Crystal; Symmetry; Case; Functional; Remark; Enthalpy of formation [eV atom⁻¹]; measured
tetragonal LaZnNiGe2; I-4m2; -; r²SCAN; -; -0.64; -
monoclinic TaSnPt2Se8; Pm; 2D form, 1L; r²SCAN; doubtful: it includes the strain energy of another functional's geometry; -0.51; -
hexagonal CaMgAl; P-62m; -; LDA; doubtful: it includes the strain energy of another functional's geometry; -0.18; -
artroeite (H2PbAlO2F3); -; -; PBEsol; -; -2.29; -
Ba2SrCaSe2S2; P2/m; -; r²SCAN; -; -2.37; -
PbAl2O4; Ama2; -; SevenNet-l3i5 (machine-learned potential); -; -2.50; -
orthorhombic ordered Cu5Hg2Al0.5Ga0.5; Cmmm; -; r²SCAN; -; 0.04; -
monoclinic ordered LaAl0.25Ga0.75; C2/m; -; r²SCAN; -; -0.62; -
Ni3Ge; I4/mmm; -; PBEsol; -; -0.29; Ni3Ge (Pm-3m): formation enthalpy = -117 kJ/mol
orthorhombic ordered MgSe0.125Te0.875; Pmm2; -; r²SCAN; -; -1.10; -
monoclinic AgSbS3; C2/m; -; PET-OMat-S (machine-learned potential); -; -0.10; -
monoclinic ordered AgSnSi0.5Ge0.5Se4; C2; -; r²SCAN; -; -0.28; -
tetragonal ordered TaMo0.25W0.75N; I4mm; -; WC; doubtful: it includes the strain energy of another functional's geometry; -0.99; -
monoclinic ordered Ba0.5Sr0.5CdSbBr; P2/m; -; r²SCAN; doubtful: it includes the strain energy of another functional's geometry; -1.36; -
monoclinic Na2AgBi3ZrS8; C2/m; -; mBEEF; doubtful: it includes the strain energy of another functional's geometry; -0.84; -
orthorhombic Zr5In3; Cmmm; -; r²SCAN+SOC; -; -0.33; -